Computed values

According to hybrid DFT (HSE06), a Si dopant on a Hf site in orthorhombic HfO$_{2}$ (Pca2$_{1}$, #29) (charge +1, spin 1/2, about C1 symmetry, nucleus: O with 1 Si at 1.78 Å and 2 Hf at 2.48 to 2.72 Å, with the most spin) (remark: the electron may be partly the host's own) has an isotropic ¹⁷O hyperfine constant A$_{iso}$ of -50.9 MHz, an axial component of the ¹⁷O hyperfine tensor, (A∥ − A$_{iso}$)/2 of -113 MHz, a nuclear quadrupole coupling constant of ¹⁷O of -11.1 MHz, a η$_{Q}$ of 0.78, a spin-up minus spin-down electron count in the atom's Voronoi cell of 0.726 electrons and an integrated s spin density inside the atomic PAW sphere of 0.012 electrons.
At the r²SCAN on HSE06 geometries level, a complex of a B dopant on a Si site and a Ge dopant on a Si site in alpha-quartz SiO$_{2}$ (P3$_{2}$21, #154) (charge +1, spin 1, about C1 symmetry, nucleus: O with 1 B at 1.45 Å and 1 Si at 1.68 Å, 2.36 Å from the atom with the most spin) (remark: HSE06, which gave the structure, may spread the hole too far; in a test radical the isotropic part was over 25% off the all-electron value) shows an isotropic ¹⁷O hyperfine constant A$_{iso}$ of -29.6 MHz and an axial component of the ¹⁷O hyperfine tensor, (A∥ − A$_{iso}$)/2 of -37.5 MHz.